Computed values

| crystal | space group | case | functional | remark | computed bandgap [eV] | observed |
|---|---|---|---|---|---|---|
| Hf11N12 | R-3m | - | r²SCAN | - | 0.00 | - |
| monoclinic vanadium pentoxide | #12 | - | GW (G₀W₀@r²SCAN) | - | 2.92 | V2O5 (Pmmn): band gap = 2.2 eV |
| trigonal LiFeRh₄Al₆ | #164 | - | r²SCAN | - | 0.00 | - |
| Al3SiBC4 | R3m | - | r²SCAN | - | 1.77 | - |
| orthorhombic potassium monophosphide | #19 | - | HSE06 | - | 1.81 | - |
| Ba3Sm2O6 | R-3c | - | r²SCANh | 4f levels left out | 4.58 | - |
| ZrAu2Al2 | I222 | - | r²SCAN | - | 0.00 | - |
| monoclinic Mg₂SnGeP₄ | #7 | - | r²SCAN | - | 1.70 | - |
| hexagonal SrBe₃O₄ | #190 | - | r²SCANh | - | 5.48 | - |
| Ba2La2NbAs5 | P-1 | - | r²SCAN | - | 0.65 | - |
| Cs3Li2Al3TiF18 | R3m | start: r²SCAN | GW (G₀W₀@r²SCAN) | - | 9.98 | - |
| CeTh2P2N2 | R-3m | - | HSE06 | - | 1.57 | - |